According to r2SCAN, Ru (space group Fm-3m) (in biaxial tension in (110), equal strains in the plane, free along its normal) (remark: past the first instability in r2SCAN) has an in-plane normal stress σ_[001] at σ_max (+ for tension) of 40.8 GPa, a normal stress along the in-plane direction transverse to [001] at the highest stress (tensile positive, compressive negative) of 49.5 GPa, a shortest Ru–Ru bond length at peak stress among bonds present in the unstrained crystal of 2.5 Å and a d_max(Ru–Ru) at peak stress over the neighbour pairs of the undeformed lattice of 3.05 Å.